Calculated properties

Crystal  Space group  Case  Theory  Remark  Result
tetragonal Ti2Rh  I4/mmm, #139  -  r2SCAN meta-GGA  -  volume 15.2 Å³/atom
tetragonal ScRhPt2  P4/mmm, #123  -  optB88-vdW  -  density of states within about 0.2 eV of the Fermi level 0.899 states/eV per atom; mean Fermi velocity 4.033 10⁵ m/s
tetragonal CaLaIr  I4mm, #107  -  LDA (VWN)  doubtful  density of states within about 0.2 eV of the Fermi level 0.677 states/eV per atom; mean Fermi velocity 2.458 10⁵ m/s
Ca2Al3InO8  Pm  -  DFT (PBEsol)  -  mean electronic relative permittivity 3.558; long-wavelength refractive index (mean over directions) 1.886
trigonal Zr3S4Se2  P31m, #157  -  HSE06+D3  -  density 4.277 g/cm³; mean distance to the nearest neighbour 2.582 Å; lattice constant a 6.401 Å; lattice constant c 6.126 Å; mean distance from Zr to its 6 nearest neighbours 2.598 Å
rhombohedral RbMgP3O6  R3, #146  -  DFT (PBEsol)  -  bulk modulus 32 GPa
cubic CaAgRhH6  F-43m, #216  -  MS2  -  theoretical band gap 2.60 eV
TaCo  Pm-3m  -  r2SCAN meta-GGA  not the ground state  density 13.76 g/cm³; mean distance to the nearest neighbour 2.659 Å; lattice constant a 3.071 Å; mean distance from the Ta site to its 8 nearest neighbours 2.659 Å
HfPdZn4  P4/mmm  -  N12  -  theoretical band gap 0.00 eV
hexagonal Zr2ZnC  P63/mmc, #194  -  optB86b-vdW  -  volume 16.9 Å³/atom
orthorhombic Ag2HgGeSe2Te2  Fmm2, #42  +3% uniaxial deformation along [100]  r2SCAN meta-GGA  without LO-TO splitting  top optical phonon 240 cm-1
SrSnSb2O8  C2/m  -  DFT (PBEsol)  -  shear modulus (Hill average) 24.47 GPa; Young's modulus (Hill average) 61.10 GPa; Poisson's ratio (Hill average) 0.248; longitudinal speed of sound in a polycrystal 3.711 km/s; transverse speed of sound in a polycrystal 2.147 km/s; elastic Debye temperature 287.3 K
rhombohedral CaZrN2  R-3m, #166  -  WC  -  lowest optical phonon at the zone centre (negative if imaginary) 147.8 cm⁻¹
trigonal MgO  P3m1, #156  +2.4% [1-100]/[11-20] shear strain  r2SCAN meta-GGA  -  energy relative to the unstrained cell 1.029 meV/atom; shear stress 1.160 GPa
tetragonal LiY2AuO2Te2  P-4m2, #115  -  HISS  -  lowest optical phonon at the zone centre (negative if imaginary) 35.26 cm⁻¹
RuGe  Pm-3m  -  HSEsol  -  volume 13.1 Å³/atom
monoclinic Cu2ZnGeSeS2Te  Cm, #8  -  r2SCAN meta-GGA  -  volume 21.3 Å³/atom
tetragonal ZrPbO4  I-4m2, #119  -  DFT (PBEsol)  -  elastic constant C33 192.4 GPa; elastic constant C44 8.79 GPa; Poisson's ratio (Hill average) 0.425
tetragonal AgAl4  I4/mmm, #139  -  PET-OMat-S (machine-learned potential)  -  energy of formation -0.01 eV/atom
BaSrPd2As2  P-3m1  -  r2SCAN meta-GGA  doubtful  resistivity from phonons at 300 K (along c) 876.7 μΩ cm; electrons' mean free path at 300 K 6.112 nm
trigonal BaZnO2  P3121, #152  -1.2% uniaxial deformation along [0001]  DFT (PBEsol)  -  lowest optical phonon at the zone centre (negative if imaginary) 71.02 cm⁻¹; mean electronic relative permittivity 4.266; long-wavelength refractive index (mean over directions) 2.065; birefringence (extraordinary less ordinary index) 0.007
tetragonal Al3PTe2  I4/mmm, #139  -  HSE06 hybrid DFT  doubtful: it relaxed to a cell whose proportions differ from the given one's by over 8%  density of states within about 0.2 eV of the Fermi level 0.182 states/eV per atom; shear modulus (Hill average) 20.41 GPa; Young's modulus (Hill average) 49.83 GPa; elastic constant C11 159.2 GPa; elastic constant C12 25.94 GPa; elastic constant C13 7.73 GPa
GaAl5P6  C222  -  LAK  -  theoretical smallest direct gap 2.379 eV
tetragonal Cd3Zn2Sn  P4/mmm, #123  -  r2SCAN+rVV10  -  volume 19.9 Å³/atom